{"formula": "Q³ α-cristobalite SiO2(101) surface (4.9 SiOH nm⁻²)", "case": "band of the O-H stretch of hydrogen-bonded OH bonded to Si (one mode per cell) at the reacting site before the step Zn-O-H* + HfCl4 → Zn-O-HfCl3* + HCl (earlier: ZnMe2 binds at O-H and loses Me as CH4, then H2O replaces the grafted group's Me with OH, releasing CH4), supercell cross-section 1.6 nm²", "xc": "DFT-PBEsol", "remark": "such values missed their lab check in r2SCAN+rVV10", "wave number (harmonic) [cm⁻¹]": 2626}
{"formula": "hydrogen-terminated silicon (100)-(2×1) with one hydrogen atom at each end of every dimer", "case": "gain peak (mostly the B-H stretch of BH bonded to B and Si) in the infrared difference spectrum (after less before, reacting groups only, field normal to the surface, 20 cm-1 line width) of the step Si-H* + B2H6 → Si-B2H5* + H2, supercell cross-section 1.2 nm²", "xc": "r²SCAN+rVV10", "remark": "the product may have lower forms", "wave number (harmonic) [cm⁻¹]": 2610}